DFT results

1. Rb3Na in Fm-3m: PET-OMat-S (machine-learned potential) ΔE$_{mix}$ vs. Im$\bar{3}$m Rb and Im$\bar{3}$m Na 24.35 meV atom⁻¹